Calculated properties

Task: estimate the DFT-r2SCAN result for Ga3As2Sb (#71).
Answer: electronic DOS in a window of about ±0.2 eV centered on the Fermi energy 0.466 states/eV per atom